| Compound | Space group | Functional | Static permittivity behind the polarons | Mean energy of the longitudinal polar phonons [meV] |
|---|---|---|---|---|
| As2O5 | P41212 | r²SCAN | 9.0 | 75 |